[PBEsol] Fr3Bi (Fm-3m), (1 1 0) face, 9.9 Å film: surface energy = 0.20 J/m2